First-principles data

## CrCoNi2B4 (Pm), (001)-plane biaxial strain: -0.75%
GGA-PBE results
lattice parameter along the a axis: 4.000 Å
length of lattice vector b: 2.972 Å
unit cell dimension c: 5.420 Å
D_calc: 7.000 g/cc
mean NN distance: 1.958 Å
shortest Cr–neighbor distance in the first coordination shell: 2.133 Å

## Cs4HFI2 (Cmmm)
GGA-PBE results
lattice parameter along the a axis: 12.48 Å
length of lattice vector b: 13.02 Å
unit cell dimension c: 4.323 Å
D_calc: 3.808 g/cc
mean NN distance: 3.236 Å

## W2Re2S4TeSe3 (Pm), at p = 1 GPa
PBE+D3(BJ) results
lattice parameter along the a axis: 5.591 Å
length of lattice vector b: 3.205 Å
unit cell dimension c: 12.46 Å
D_calc: 9.167 g/cc
mean NN distance: 2.445 Å
shortest Re–neighbor distance in the first coordination shell: 2.360 Å

## Ti3Co2NiSi3 (Amm2)
GGA-PBE results
lattice parameter along the a axis: 3.703 Å
length of lattice vector b: 10.44 Å
unit cell dimension c: 6.075 Å
D_calc: 5.718 g/cc
mean NN distance: 2.415 Å
shortest Ti–neighbor distance in the first coordination shell: 2.571 Å